## CuAuZn2Ge2 (R3m), -3% uniaxial strain along [0001]
optB88-vdW results
D(E) averaged from about 0.2 eV below to about 0.2 eV above E$_{F}$: 0.299 states/eV per atom

## hexagonal Cd$_{3}$Y$_{2}$Al$_{3}$ (P$\bar{6}$m2)
LDA results
D(E) averaged from about 0.2 eV below to about 0.2 eV above E$_{F}$: 0.561 states/eV per atom

## monoclinic HfTi$_{3}$Si$_{4}$ (Pm), (001) biaxial strain, ε = -2%
r²SCAN results
D(E) averaged from about 0.2 eV below to about 0.2 eV above E$_{F}$: 0.272 states/eV per atom
strain energy E$_{s}$: 12.34 meV per atom
mean biaxial stress (tension positive): -6.296 GPa

## Os4Hg3Si3 (C2/m)
LDA results
D(E) averaged from about 0.2 eV below to about 0.2 eV above E$_{F}$: 0.609 states/eV per atom